First-principles data

Within binary-encounter-Bethe (BEB) theory on Hartree-Fock orbitals with an ωB97M-V threshold, gaseous Ir(hfac)(C2H4) (name: (ethylene)(hexafluoroacetylacetonato)iridium) (remark: not checked against measurements; Hartree-Fock's electronic state may differ from DFT's) is found to have a total electron-impact ionization cross section at 8 eV of 0.0360 Å², a total electron-impact ionization cross section at 10 eV of 0.405 Å², a total electron-impact ionization cross section at 12 eV of 1.30 Å², a total electron-impact ionization cross section at 15 eV of 3.10 Å², a total electron-impact ionization cross section at 20 eV of 6.68 Å² and a total electron-impact ionization cross section at 30 eV of 14.2 Å².
Within binary-encounter-Bethe (BEB) theory on Hartree-Fock orbitals with an ωB97M-V threshold, gaseous Hf(NMe2)2 (name: bis(dimethylamido)hafnium) (remark: not checked against measurements; Hartree-Fock's electronic state may differ from DFT's) is found to have a total electron-impact ionization cross section at 8 eV of 1.29 Å², a total electron-impact ionization cross section at 10 eV of 2.54 Å², a total electron-impact ionization cross section at 12 eV of 3.93 Å², a total electron-impact ionization cross section at 15 eV of 5.98 Å², a total electron-impact ionization cross section at 20 eV of 10.1 Å² and a total electron-impact ionization cross section at 30 eV of 15.9 Å².
Within binary-encounter-Bethe (BEB) theory on Hartree-Fock orbitals with an ωB97M-V threshold, gaseous MoO(NH2) (name: amidooxomolybdenum) (remark: not checked against measurements; Hartree-Fock's electronic state may differ from DFT's) is found to have a total electron-impact ionization cross section at 8 eV of 0.0425 Å², a total electron-impact ionization cross section at 10 eV of 0.319 Å², a total electron-impact ionization cross section at 12 eV of 0.716 Å², a total electron-impact ionization cross section at 15 eV of 1.61 Å², a total electron-impact ionization cross section at 20 eV of 3.40 Å² and a total electron-impact ionization cross section at 30 eV of 5.88 Å².
gaseous RhCp(py) (name: (cyclopentadienyl)(pyridine)rhodium) was studied in binary-encounter-Bethe (BEB) theory on Hartree-Fock orbitals with an ωB97M-V threshold (remark: not checked against measurements; Hartree-Fock's electronic state may differ from DFT's), where its total electron-impact ionization cross section at 8 eV equals 0.173 Å², its total electron-impact ionization cross section at 10 eV equals 0.836 Å², its total electron-impact ionization cross section at 12 eV equals 2.13 Å², its total electron-impact ionization cross section at 15 eV equals 4.86 Å², its total electron-impact ionization cross section at 20 eV equals 10.3 Å² and its total electron-impact ionization cross section at 30 eV equals 18.8 Å².
gaseous Ta(NtBu)Br (name: bromo(tert-butylimido)tantalum) was studied in binary-encounter-Bethe (BEB) theory on Hartree-Fock orbitals with an ωB97M-V threshold (remark: not checked against measurements; Hartree-Fock's electronic state may differ from DFT's; a ground state's spin is unsure; spin-contaminated), where its total electron-impact ionization cross section at 8 eV equals 0.288 Å², its total electron-impact ionization cross section at 10 eV equals 0.964 Å², its total electron-impact ionization cross section at 12 eV equals 1.91 Å², its total electron-impact ionization cross section at 15 eV equals 4.46 Å², its total electron-impact ionization cross section at 20 eV equals 9.43 Å² and its total electron-impact ionization cross section at 30 eV equals 16.0 Å².
gaseous NbS2 (name: niobium disulfide) was studied in binary-encounter-Bethe (BEB) theory on Hartree-Fock orbitals with an ωB97M-V threshold (remark: not checked against measurements; Hartree-Fock's electronic state may differ from DFT's), where its total electron-impact ionization cross section at 8 eV equals 0.00616 Å², its total electron-impact ionization cross section at 10 eV equals 0.473 Å², its total electron-impact ionization cross section at 12 eV equals 1.78 Å², its total electron-impact ionization cross section at 15 eV equals 4.44 Å², its total electron-impact ionization cross section at 20 eV equals 7.68 Å² and its total electron-impact ionization cross section at 30 eV equals 11.2 Å².
gaseous P(NMe2)3 (name: tris(dimethylamino)phosphine) was studied in binary-encounter-Bethe (BEB) theory on Hartree-Fock orbitals with an ωB97M-V threshold (remark: not checked against measurements), where its total electron-impact ionization cross section at 8 eV equals 0.109 Å², its total electron-impact ionization cross section at 10 eV equals 0.745 Å², its total electron-impact ionization cross section at 12 eV equals 1.74 Å², its total electron-impact ionization cross section at 15 eV equals 3.73 Å², its total electron-impact ionization cross section at 20 eV equals 9.09 Å² and its total electron-impact ionization cross section at 30 eV equals 17.5 Å².
gaseous Ru(cod)(CO)2 (name: dicarbonyl(1,5-cyclooctadiene)ruthenium) was studied in binary-encounter-Bethe (BEB) theory on Hartree-Fock orbitals with an ωB97M-V threshold (remark: not checked against measurements; Hartree-Fock's electronic state may differ from DFT's), where its total electron-impact ionization cross section at 8 eV equals 0.145 Å², its total electron-impact ionization cross section at 10 eV equals 0.761 Å², its total electron-impact ionization cross section at 12 eV equals 2.07 Å², its total electron-impact ionization cross section at 15 eV equals 4.61 Å², its total electron-impact ionization cross section at 20 eV equals 10.1 Å² and its total electron-impact ionization cross section at 30 eV equals 19.3 Å².
gaseous HfF2(OH) (name: difluoro(hydroxo)hafnium) was studied in binary-encounter-Bethe (BEB) theory on Hartree-Fock orbitals with an ωB97M-V threshold (remark: not checked against measurements; Hartree-Fock's electronic state may differ from DFT's), where its total electron-impact ionization cross section at 8 eV equals 0.0416 Å², its total electron-impact ionization cross section at 10 eV equals 0.345 Å², its total electron-impact ionization cross section at 12 eV equals 0.613 Å², its total electron-impact ionization cross section at 15 eV equals 0.980 Å², its total electron-impact ionization cross section at 20 eV equals 2.09 Å² and its total electron-impact ionization cross section at 30 eV equals 4.25 Å².
gaseous AlMe(NMe3) (name: methyl(trimethylamine)aluminium) was studied in binary-encounter-Bethe (BEB) theory on Hartree-Fock orbitals with an ωB97M-V threshold (remark: not checked against measurements), where its total electron-impact ionization cross section at 8 eV equals 1.12 Å², its total electron-impact ionization cross section at 10 eV equals 2.30 Å², its total electron-impact ionization cross section at 12 eV equals 3.31 Å², its total electron-impact ionization cross section at 15 eV equals 4.91 Å², its total electron-impact ionization cross section at 20 eV equals 8.42 Å² and its total electron-impact ionization cross section at 30 eV equals 13.4 Å².
gaseous IrCp(CO)(N2) (name: carbonyl(cyclopentadienyl)(dinitrogen)iridium) was studied in binary-encounter-Bethe (BEB) theory on Hartree-Fock orbitals with an ωB97M-V threshold (remark: not checked against measurements; Hartree-Fock's electronic state may differ from DFT's), where its total electron-impact ionization cross section at 8 eV equals 0.204 Å², its total electron-impact ionization cross section at 10 eV equals 0.760 Å², its total electron-impact ionization cross section at 12 eV equals 1.82 Å², its total electron-impact ionization cross section at 15 eV equals 3.70 Å², its total electron-impact ionization cross section at 20 eV equals 7.51 Å² and its total electron-impact ionization cross section at 30 eV equals 14.0 Å².
gaseous RhCp(C2H4) (name: (cyclopentadienyl)(ethylene)rhodium) was studied in binary-encounter-Bethe (BEB) theory on Hartree-Fock orbitals with an ωB97M-V threshold (remark: not checked against measurements; Hartree-Fock's electronic state may differ from DFT's), where its total electron-impact ionization cross section at 8 eV equals 0.277 Å², its total electron-impact ionization cross section at 10 eV equals 0.888 Å², its total electron-impact ionization cross section at 12 eV equals 2.06 Å², its total electron-impact ionization cross section at 15 eV equals 4.28 Å², its total electron-impact ionization cross section at 20 eV equals 8.69 Å² and its total electron-impact ionization cross section at 30 eV equals 15.2 Å².
Within binary-encounter-Bethe (BEB) theory on Hartree-Fock orbitals with an ωB97M-V threshold, gaseous AlMe(Me-amd) (name: (N,N'-dimethylacetamidinato)(methyl)aluminium) (remark: not checked against measurements) is found to have a total electron-impact ionization cross section at 8 eV of 0.851 Å², a total electron-impact ionization cross section at 10 eV of 1.59 Å², a total electron-impact ionization cross section at 12 eV of 2.50 Å², a total electron-impact ionization cross section at 15 eV of 4.21 Å², a total electron-impact ionization cross section at 20 eV of 8.26 Å² and a total electron-impact ionization cross section at 30 eV of 14.3 Å².
Within binary-encounter-Bethe (BEB) theory on Hartree-Fock orbitals with an ωB97M-V threshold, gaseous GeH3(NiPr2) (name: (diisopropylamino)germane) (remark: not checked against measurements) is found to have a total electron-impact ionization cross section at 8 eV of 0.0426 Å², a total electron-impact ionization cross section at 10 eV of 0.440 Å², a total electron-impact ionization cross section at 12 eV of 0.832 Å², a total electron-impact ionization cross section at 15 eV of 2.63 Å², a total electron-impact ionization cross section at 20 eV of 7.57 Å² and a total electron-impact ionization cross section at 30 eV of 15.0 Å².
Within binary-encounter-Bethe (BEB) theory on Hartree-Fock orbitals with an ωB97M-V threshold, gaseous Mg(NMe2)2 (name: bis(dimethylamido)magnesium) (remark: not checked against measurements) is found to have a total electron-impact ionization cross section at 8 eV of 0.236 Å², a total electron-impact ionization cross section at 10 eV of 1.19 Å², a total electron-impact ionization cross section at 12 eV of 2.09 Å², a total electron-impact ionization cross section at 15 eV of 3.92 Å², a total electron-impact ionization cross section at 20 eV of 7.98 Å² and a total electron-impact ionization cross section at 30 eV of 13.8 Å².
Within binary-encounter-Bethe (BEB) theory on Hartree-Fock orbitals with an ωB97M-V threshold, gaseous Zr(OH)3 (name: trihydroxozirconium) (remark: not checked against measurements; Hartree-Fock's electronic state may differ from DFT's) is found to have a total electron-impact ionization cross section at 8 eV of 0.307 Å², a total electron-impact ionization cross section at 10 eV of 0.688 Å², a total electron-impact ionization cross section at 12 eV of 0.992 Å², a total electron-impact ionization cross section at 15 eV of 1.83 Å², a total electron-impact ionization cross section at 20 eV of 3.69 Å² and a total electron-impact ionization cross section at 30 eV of 6.47 Å².
gaseous IrCp(CO)(CNMe) (name: carbonyl(cyclopentadienyl)(methyl isocyanide)iridium) was studied in binary-encounter-Bethe (BEB) theory on Hartree-Fock orbitals with an ωB97M-V threshold (remark: not checked against measurements; Hartree-Fock's electronic state may differ from DFT's), where its total electron-impact ionization cross section at 8 eV equals 0.375 Å², its total electron-impact ionization cross section at 10 eV equals 1.09 Å², its total electron-impact ionization cross section at 12 eV equals 2.49 Å², its total electron-impact ionization cross section at 15 eV equals 4.76 Å², its total electron-impact ionization cross section at 20 eV equals 9.53 Å² and its total electron-impact ionization cross section at 30 eV equals 17.2 Å².
Within binary-encounter-Bethe (BEB) theory on Hartree-Fock orbitals with an ωB97M-V threshold, gaseous ZnEt(NiPr2) (name: (diisopropylamido)(ethyl)zinc) (remark: not checked against measurements) is found to have a total electron-impact ionization cross section at 8 eV of 0.166 Å², a total electron-impact ionization cross section at 10 eV of 0.631 Å², a total electron-impact ionization cross section at 12 eV of 1.32 Å², a total electron-impact ionization cross section at 15 eV of 3.39 Å², a total electron-impact ionization cross section at 20 eV of 9.01 Å² and a total electron-impact ionization cross section at 30 eV of 17.4 Å².
gaseous Si(NMe2)(OMe)2 (name: (dimethylamido)dimethoxosilicon) was studied in binary-encounter-Bethe (BEB) theory on Hartree-Fock orbitals with an ωB97M-V threshold (remark: not checked against measurements), where its total electron-impact ionization cross section at 8 eV equals 0.141 Å², its total electron-impact ionization cross section at 10 eV equals 0.464 Å², its total electron-impact ionization cross section at 12 eV equals 0.921 Å², its total electron-impact ionization cross section at 15 eV equals 2.22 Å², its total electron-impact ionization cross section at 20 eV equals 5.77 Å² and its total electron-impact ionization cross section at 30 eV equals 11.8 Å².
Within binary-encounter-Bethe (BEB) theory on Hartree-Fock orbitals with an ωB97M-V threshold, gaseous SiEt2Cl (name: chlorodiethylsilicon) (remark: not checked against measurements) is found to have a total electron-impact ionization cross section at 8 eV of 0.0843 Å², a total electron-impact ionization cross section at 10 eV of 0.436 Å², a total electron-impact ionization cross section at 12 eV of 0.827 Å², a total electron-impact ionization cross section at 15 eV of 2.37 Å², a total electron-impact ionization cross section at 20 eV of 6.33 Å² and a total electron-impact ionization cross section at 30 eV of 12.0 Å².
Within binary-encounter-Bethe (BEB) theory on Hartree-Fock orbitals with an ωB97M-V threshold, gaseous BH(NMe2)2 (name: bis(dimethylamino)borane) (remark: not checked against measurements) is found to have a total electron-impact ionization cross section at 8 eV of 0.0270 Å², a total electron-impact ionization cross section at 10 eV of 0.420 Å², a total electron-impact ionization cross section at 12 eV of 0.918 Å², a total electron-impact ionization cross section at 15 eV of 2.12 Å², a total electron-impact ionization cross section at 20 eV of 5.70 Å² and a total electron-impact ionization cross section at 30 eV of 11.4 Å².
Within binary-encounter-Bethe (BEB) theory on Hartree-Fock orbitals with an ωB97M-V threshold, gaseous InMe(nPr) (name: methyl(propyl)indium) (remark: not checked against measurements) is found to have a total electron-impact ionization cross section at 8 eV of 0.308 Å², a total electron-impact ionization cross section at 10 eV of 0.863 Å², a total electron-impact ionization cross section at 12 eV of 1.54 Å², a total electron-impact ionization cross section at 15 eV of 3.04 Å², a total electron-impact ionization cross section at 20 eV of 6.45 Å² and a total electron-impact ionization cross section at 30 eV of 11.1 Å².
Within binary-encounter-Bethe (BEB) theory on Hartree-Fock orbitals with an ωB97M-V threshold, gaseous ZnMe(NEtMe) (name: (ethylmethylamido)(methyl)zinc) (remark: not checked against measurements) is found to have a total electron-impact ionization cross section at 8 eV of 0.113 Å², a total electron-impact ionization cross section at 10 eV of 0.555 Å², a total electron-impact ionization cross section at 12 eV of 1.10 Å², a total electron-impact ionization cross section at 15 eV of 2.48 Å², a total electron-impact ionization cross section at 20 eV of 5.88 Å² and a total electron-impact ionization cross section at 30 eV of 10.9 Å².
gaseous Ag(PMe3) (name: (trimethylphosphine)silver) was studied in binary-encounter-Bethe (BEB) theory on Hartree-Fock orbitals with an ωB97M-V threshold (remark: not checked against measurements; Hartree-Fock's electronic state may differ from DFT's), where its total electron-impact ionization cross section at 8 eV equals 1.91 Å², its total electron-impact ionization cross section at 10 eV equals 2.78 Å², its total electron-impact ionization cross section at 12 eV equals 3.59 Å², its total electron-impact ionization cross section at 15 eV equals 4.93 Å², its total electron-impact ionization cross section at 20 eV equals 8.19 Å² and its total electron-impact ionization cross section at 30 eV equals 13.0 Å².
Within binary-encounter-Bethe (BEB) theory on Hartree-Fock orbitals with an ωB97M-V threshold, gaseous HfH2F (name: fluorodihydridohafnium) (remark: not checked against measurements; Hartree-Fock's electronic state may differ from DFT's; a structure keeps a stray imaginary mode) is found to have a total electron-impact ionization cross section at 8 eV of 0.00708 Å², a total electron-impact ionization cross section at 10 eV of 0.269 Å², a total electron-impact ionization cross section at 12 eV of 0.623 Å², a total electron-impact ionization cross section at 15 eV of 1.61 Å², a total electron-impact ionization cross section at 20 eV of 3.05 Å² and a total electron-impact ionization cross section at 30 eV of 4.89 Å².
Within binary-encounter-Bethe (BEB) theory on Hartree-Fock orbitals with an ωB97M-V threshold, gaseous SnMe(OMe)2 (name: dimethoxo(methyl)tin) (remark: not checked against measurements) is found to have a total electron-impact ionization cross section at 8 eV of 0.00262 Å², a total electron-impact ionization cross section at 10 eV of 0.262 Å², a total electron-impact ionization cross section at 12 eV of 0.619 Å², a total electron-impact ionization cross section at 15 eV of 1.88 Å², a total electron-impact ionization cross section at 20 eV of 4.97 Å² and a total electron-impact ionization cross section at 30 eV of 9.82 Å².
gaseous ZrEtCl (name: chloro(ethyl)zirconium) was studied in binary-encounter-Bethe (BEB) theory on Hartree-Fock orbitals with an ωB97M-V threshold (remark: not checked against measurements; Hartree-Fock's electronic state may differ from DFT's; a ground state's spin is unsure), where its total electron-impact ionization cross section at 8 eV equals 0.435 Å², its total electron-impact ionization cross section at 10 eV equals 1.08 Å², its total electron-impact ionization cross section at 12 eV equals 1.92 Å², its total electron-impact ionization cross section at 15 eV equals 3.78 Å², its total electron-impact ionization cross section at 20 eV equals 6.96 Å² and its total electron-impact ionization cross section at 30 eV equals 10.9 Å².
Within binary-encounter-Bethe (BEB) theory on Hartree-Fock orbitals with an ωB97M-V threshold, gaseous SiH2(iPr) (name: dihydrido(isopropyl)silicon) (remark: not checked against measurements) is found to have a total electron-impact ionization cross section at 8 eV of 0.0258 Å², a total electron-impact ionization cross section at 10 eV of 0.397 Å², a total electron-impact ionization cross section at 12 eV of 0.798 Å², a total electron-impact ionization cross section at 15 eV of 1.98 Å², a total electron-impact ionization cross section at 20 eV of 4.80 Å² and a total electron-impact ionization cross section at 30 eV of 8.84 Å².
Within binary-encounter-Bethe (BEB) theory on Hartree-Fock orbitals with an ωB97M-V threshold, gaseous Y(iPr-fmd) (name: (N,N'-diisopropylformamidinato)yttrium) (remark: not checked against measurements; Hartree-Fock's electronic state may differ from DFT's) is found to have a total electron-impact ionization cross section at 8 eV of 3.64 Å², a total electron-impact ionization cross section at 10 eV of 5.41 Å², a total electron-impact ionization cross section at 12 eV of 6.79 Å², a total electron-impact ionization cross section at 15 eV of 9.01 Å², a total electron-impact ionization cross section at 20 eV of 14.0 Å² and a total electron-impact ionization cross section at 30 eV of 21.0 Å².
Within binary-encounter-Bethe (BEB) theory on Hartree-Fock orbitals with an ωB97M-V threshold, gaseous NbO2 (name: niobium dioxide) (remark: not checked against measurements; Hartree-Fock's electronic state may differ from DFT's) is found to have a total electron-impact ionization cross section at 8 eV of 0.0204 Å², a total electron-impact ionization cross section at 10 eV of 0.299 Å², a total electron-impact ionization cross section at 12 eV of 0.557 Å², a total electron-impact ionization cross section at 15 eV of 1.29 Å², a total electron-impact ionization cross section at 20 eV of 2.92 Å² and a total electron-impact ionization cross section at 30 eV of 4.99 Å².
Within binary-encounter-Bethe (BEB) theory on Hartree-Fock orbitals with an ωB97M-V threshold, gaseous Zr(O)H (name: hydridooxozirconium) (remark: not checked against measurements; Hartree-Fock's electronic state may differ from DFT's) is found to have a total electron-impact ionization cross section at 8 eV of 0.224 Å², a total electron-impact ionization cross section at 10 eV of 0.660 Å², a total electron-impact ionization cross section at 12 eV of 1.14 Å², a total electron-impact ionization cross section at 15 eV of 2.27 Å², a total electron-impact ionization cross section at 20 eV of 3.90 Å² and a total electron-impact ionization cross section at 30 eV of 5.65 Å².
Within binary-encounter-Bethe (BEB) theory on Hartree-Fock orbitals with an ωB97M-V threshold, gaseous InMe(NMe3) (name: methyl(trimethylamine)indium) (remark: not checked against measurements) is found to have a total electron-impact ionization cross section at 8 eV of 0.590 Å², a total electron-impact ionization cross section at 10 eV of 1.45 Å², a total electron-impact ionization cross section at 12 eV of 2.33 Å², a total electron-impact ionization cross section at 15 eV of 3.93 Å², a total electron-impact ionization cross section at 20 eV of 7.55 Å² and a total electron-impact ionization cross section at 30 eV of 12.8 Å².